DFT results

orthorhombic intermetallic VFe2Pd5 (Pbam, No. 55) by r2SCAN -> states at the Fermi level 0.66 per eV per atom
cubic platinum germanide (Pt7Ge) (Fm-3m, No. 225) by r2SCAN -> states at the Fermi level 1.12 per eV per atom